First-principles data

CoNiSi₂ (P4/mmm), (110) facet, 5.9 Å film / PBEsol / work function: 4.91 eV
Sn2SeTe (R-3m), (11-20) surface, 8.7 Å film / PBEsol / average nearest-neighbor distance: 2.823 Å / extent of the slab's atomic coordinates along the surface normal: 6.643 Å / minimum atomic pair distance r_min: 2.772 Å
beta-gallium(III) oxide (C2/m), (100) facet, 17.9 Å film / r2SCAN / ionization potential (IP): 7.41 eV
4H-silicon carbide (P6₃mc), Al replacing Si (site 2 of 2), 1 in 16 / r2SCAN+D4 / ΔE_sub: 1.77 eV
ordered Hf₀.₅Zr₀.₅Se₁.₅Te₀.₅ (P3m1), neutral Hf vacancy, 24-atom cell, from the pure elements / vdW-DF-C09 (remark: doubtful: it includes the strain energy of another functional's geometry) / E_f: 5.00 eV
GeSb₂Se₄ (R3m), 2D slab, 1 layer / r2SCAN+rVV10 (remark: doubtful: it includes the strain energy of another functional's geometry) / heat of formation: -0.19 eV atom⁻¹
NbPt2Al3 (Pmc21) / PBE / cell length a: 4.156 Å / b-axis length: 8.293 Å / cell parameter along the c axis: 5.455 Å / D_calc: 9.962 g/cm³ / average nearest-neighbor distance: 2.578 Å / minimum atomic pair distance r_min: 2.495 Å
HfZrTi2O8 (Amm2) / PBE (remark: doubtful: it includes the strain energy of another functional's geometry) / alloy formation enthalpy from the Amm2 parent compounds HfZr₃O₈ and HfTi₃O₈: 59.62 meV/atom